Simulation summary

Mg3ZnS4 (P-43m), Al on Mg's site | HSE06 | transition level ε(1+/0) measured from the VBM: 4.02 eV | transition level ε(1+/0) measured down from the CBM: 0.08 eV
diopside (CaMgSi$_{2}$O$_{6}$), magnesium vacancy | DD-RSH-CAM | transition level ε(2+/1+) measured from the VBM: 2.29 eV | transition level ε(2+/1+) measured down from the CBM: 6.95 eV | transition level ε(1-/2-) measured from the VBM: 3.40 eV | transition level ε(1-/2-) measured down from the CBM: 5.84 eV
CaCuAs (P6$_{3}$/mmc, no. 194), calcium vacancy | r2SCAN with HSE06 band edges | transition level ε(0/1-) measured from the VBM: 0.01 eV | transition level ε(0/1-) measured down from the CBM: 0.51 eV | transition level ε(1-/2-) measured from the VBM: 0.03 eV | transition level ε(1-/2-) measured down from the CBM: 0.49 eV
delafossite CuGaO$_{2}$, chlorine replacing oxygen | HSE06 | transition level ε(1+/0) measured from the VBM: 2.38 eV | transition level ε(1+/0) measured down from the CBM: 0.07 eV
diamond cubic Si, antimony–platinum complex (Sb$_{Si}$–Pt$_{Si}$) | HSE06 (remark: at or just beyond a band edge in HSE06) | transition level ε(2+/1+) measured from the VBM: -0.07 eV | transition level ε(2+/1+) measured down from the CBM: 1.21 eV
Sr2CaP2 (Ibam), P vacancy | HSE06 | transition level ε(2+/1+) measured from the VBM: 0.70 eV | transition level ε(2+/1+) measured down from the CBM: 1.26 eV | transition level ε(1+/0) measured from the VBM: 1.64 eV | transition level ε(1+/0) measured down from the CBM: 0.32 eV
PtOF$_{2}$ (Pca2$_{1}$, no. 29), fluorine interstitial | HSE06 | transition level ε(1+/0) measured from the VBM: 0.15 eV | transition level ε(1+/0) measured down from the CBM: 2.26 eV | transition level ε(0/1-) measured from the VBM: 2.37 eV | transition level ε(0/1-) measured down from the CBM: 0.05 eV
SrSnTeO$_{6}$ (P312, no. 149), tellurium vacancy | HSE06 | transition level ε(3+/2+) measured from the VBM: 0.58 eV | transition level ε(3+/2+) measured down from the CBM: 4.01 eV | transition level ε(1-/2-) measured from the VBM: 3.20 eV | transition level ε(1-/2-) measured down from the CBM: 1.39 eV | transition level ε(2-/3-) measured from the VBM: 4.01 eV | transition level ε(2-/3-) measured down from the CBM: 0.59 eV
Hg$_{3}$CdS$_{4}$ (I-42m, no. 121), mercury-on-cadmium antisite defect | DD-RSH-CAM | transition level ε(2+/0) measured from the VBM: 0.12 eV | transition level ε(2+/0) measured down from the CBM: 0.87 eV
Ga$_{4}$TiO$_{8}$ (C2/m, no. 12), oxygen vacancy, site multiplicity 4, Wyckoff letter i, coordinates 0.17, 0, 0.22 | r2SCAN with HSE06 band edges (remark: further charges may be stable) | transition level ε(2+/0) measured from the VBM: 3.55 eV | transition level ε(2+/0) measured down from the CBM: 0.71 eV
TiGe2O6 (C2/c), O vacancy, site 8f at 0.13 0.52 0.44 | HSE06 (remark: further charges may be stable) | transition level ε(2+/0) measured from the VBM: 2.94 eV | transition level ε(2+/0) measured down from the CBM: 2.19 eV | transition level ε(0/2-) measured from the VBM: 4.74 eV | transition level ε(0/2-) measured down from the CBM: 0.38 eV
PtGeSe (Pca21), F on Se's site | r2SCAN with HSE06 band edges (remark: further charges may be stable) | transition level ε(1+/0) measured from the VBM: 0.85 eV | transition level ε(1+/0) measured down from the CBM: 0.01 eV
AgMg2InSe4 (I-42m), Fe on Mg's site | HSE06 | transition level ε(1+/0) measured from the VBM: 0.42 eV | transition level ε(1+/0) measured down from the CBM: 1.79 eV
wurtzite GaN (P6$_{3}$mc, no. 186), vacancy–arsenic complex (V$_{N}$–As$_{N}$) | r2SCAN | transition level ε(3+/1+) measured from the VBM: -0.09 eV | transition level ε(1+/0) measured from the VBM: 2.01 eV | transition level ε(0/1-) measured from the VBM: 2.23 eV
tetragonal rutile SnO$_{2}$, aluminum replacing tin | DD-RSH-CAM | transition level ε(2+/1+) measured from the VBM: 0.32 eV | transition level ε(2+/1+) measured down from the CBM: 3.81 eV | transition level ε(1+/0) measured from the VBM: 1.42 eV | transition level ε(1+/0) measured down from the CBM: 2.72 eV | transition level ε(0/1-) measured from the VBM: 1.99 eV | transition level ε(0/1-) measured down from the CBM: 2.14 eV
CaSi(BO$_{3}$)$_{2}$ (R-3, no. 148), oxygen interstitial | HSE06 | transition level ε(2+/0) measured from the VBM: 0.54 eV | transition level ε(2+/0) measured down from the CBM: 7.31 eV | transition level ε(0/1-) measured from the VBM: 3.54 eV | transition level ε(0/1-) measured down from the CBM: 4.31 eV | transition level ε(1-/2-) measured from the VBM: 3.86 eV | transition level ε(1-/2-) measured down from the CBM: 3.99 eV
double perovskite Ba$_{2}$MgMoO$_{6}$, lanthanum replacing barium | HSE06 (remark: further charges may be stable) | transition level ε(1+/0) measured from the VBM: 3.08 eV | transition level ε(1+/0) measured down from the CBM: 0.38 eV
ZnZrNb$_{2}$O$_{8}$ (P2, no. 3), lithium replacing zinc | HSE06 | transition level ε(0/1-) measured from the VBM: 0.79 eV | transition level ε(0/1-) measured down from the CBM: 4.07 eV
orthorhombic perovskite YScO$_{3}$, magnesium replacing yttrium | DD-RSH-CAM | transition level ε(1+/1-) measured from the VBM: 1.59 eV | transition level ε(1+/1-) measured down from the CBM: 6.14 eV
anatase (TiO$_{2}$), yttrium–magnesium complex (Y$_{Ti}$–Mg$_{Ti}$) | HSE06 (remark: the host may rearrange around Mg_Ti–Y_Ti(+1); a lower state of Mg_Ti–Y_Ti(+1) may be missing; the host may rearrange around Mg_Ti–Y_Ti(0)) | transition level ε(1+/0) measured from the VBM: 0.86 eV | transition level ε(1+/0) measured down from the CBM: 2.79 eV
2H delafossite AgAlO$_{2}$, aluminum interstitial | r2SCAN with HSE06 band edges (remark: further charges may be stable) | transition level ε(3+/2+) measured from the VBM: 0.91 eV | transition level ε(3+/2+) measured down from the CBM: 1.93 eV | transition level ε(2+/1+) measured from the VBM: 1.38 eV | transition level ε(2+/1+) measured down from the CBM: 1.46 eV
β-Si$_{3}$N$_{4}$ (P6$_{3}$/m, no. 176), vacancy–hafnium complex (V$_{Si}$–Hf$_{Si}$) | PBE0 (remark: the host may rearrange around Hf_Si–v_Si(-2); Hf_Si–v_Si(-4) may not be converged; Hf_Si–v_Si can rearrange into a lower defect) | transition level ε(2-/4-) measured from the VBM: 3.20 eV
monoclinic ZrO2 (P21/c), Al on Zr's site next to Sr on Zr's site | HSE06 (remark: the host may rearrange around Al_Zr–Sr_Zr(0); the host may rearrange around Al_Zr–Sr_Zr(-1)) | transition level ε(0/1-) measured from the VBM: 0.61 eV | transition level ε(0/1-) measured down from the CBM: 4.60 eV
Y$_{2}$MoO$_{3}$(SeO$_{3}$)$_{3}$ (P-1, no. 2), yttrium vacancy, site multiplicity 2, Wyckoff letter i, coordinates 0.27, 0.36, 0.49 | r2SCAN with HSE06 band edges (remark: further charges may be stable) | transition level ε(1+/1-) measured from the VBM: 0.95 eV | transition level ε(1+/1-) measured down from the CBM: 3.23 eV | transition level ε(1-/2-) measured from the VBM: 1.72 eV | transition level ε(1-/2-) measured down from the CBM: 2.46 eV | transition level ε(2-/3-) measured from the VBM: 1.92 eV | transition level ε(2-/3-) measured down from the CBM: 2.27 eV